Calculated properties

We ran VASP (r2SCAN) on strained GaP:Mg with N_Mg = 5×10¹³ cm⁻³ and ε = +0.6% and found that its dopant ionisation energy is 44.4 meV, its root-mean-square radius is 2.50 nm and its impurity freeze-out temperature is 58.6 K. We ran effective-mass theory with HSE06 parameters and dopant level on InP containing 1×10¹⁵ cadmium atoms per cm³ and subjected to +0.5% strain and found that its dopant ionisation energy is 40.6 meV. We ran effective-mass theory with HSE06 parameters and dopant level on GaAs containing 1.5×10¹⁴ Ge atoms/cm³ and strained by +0.4% and found that its dopant ionisation energy is 27.9 meV and its root-mean-square radius is 3.48 nm. When Si doped with Ga at 1×10¹⁷ cm⁻³ under +0.3% strain is calculated with VASP (PBEsol), the dopant ionisation energy is 43.2 meV, the root-mean-square radius is 2.55 nm and the impurity freeze-out temperature is 161 K. When GaP:Cd ([Cd] = 8×10¹⁶ cm⁻³, ε = +0.5%) is calculated with VASP (r2SCAN), the dopant ionisation energy is 66.1 meV and the impurity freeze-out temperature is 202 K. We ran VASP (PBEsol) on strained GaAs:Si with N_Si = 1×10¹³ cm⁻³ and ε = +0.3% and found that its dopant ionisation energy is 22.6 meV, its root-mean-square radius is 4.32 nm and its impurity freeze-out temperature is 30.9 K. When Si:Bi ([Bi] = 1×10¹³ cm⁻³, strain ε = +0.45%) is calculated with VASP (r2SCAN), the dopant ionisation energy is 38.7 meV, the root-mean-square radius is 2.89 nm and the impurity freeze-out temperature is 41.9 K.